Computed values

tetragonal NbTaC2 in P4/nmm, Ti_{Nb} center, 1 of 8 replaced by DFT (r2SCAN) → a-axis lattice constant 3.158 Å, unit cell dimension c 8.917 Å, average distance from the dopant site to its 6 nearest neighbors 2.209 Å, volume change per atom -0.542 %
Au4Ag7 in P-6m2, Pt substituting for Au (11-fold site), 1 in 16 by MS-B86bl (remark: doubtful: it includes the strain energy of another functional's geometry) → ΔE_sub 0.2 eV
monoclinic Al5GaIn2N8 in Cm, neutral V_{N} center (site 8 of 8), supercell size: 32 atoms by r2SCAN+rVV10 (remark: doubtful: the moment doesn't fit the electron count, so bands are partly filled on this k-mesh) → total spin moment per cell 0.556 μ_B, maximum spin magnetic moment on a single atom 0.050 μ_B
orthorhombic Nb6Ta2AsP7 in Amm2 by DFT (r2SCAN) → calculated HOMO-LUMO energy gap ΔEHL 0.000 eV